Computed values

crystal & symmetry & functional & remark & ΔE$_{f}$ [eV/atom] \\
\hline
orthorhombic sodium thioarsenate & Pmn2$_{1}$ & DFT (LDA) & doubtful: it includes the strain energy of another functional's geometry & -0.76 \\
monoclinic La$_{12}$AsPS$_{10}$ & C2/m & DFT-r2SCAN & - & -2.37 \\